Calculations on a F–vacancy defect pair (F_O–V_Y) in cubic yttrium(III) oxide (No. 206) (charge -1, spin 1/2, on the Y site with 6 O at a mean 2.28 Å, about C1 symmetry, nucleus: Y with 6 O at 2.11 to 2.40 Å, 2.4 Å from the atom with the most spin) with HSE06 (remark: this charge is never the stable one; the isotropic part lacks core polarization) yield an isotropic ⁸⁹Y hyperfine coupling a of 5.27 MHz and an axial ⁸⁹Y hyperfine coupling b (A∥ = a + 2b) of -0.68 MHz.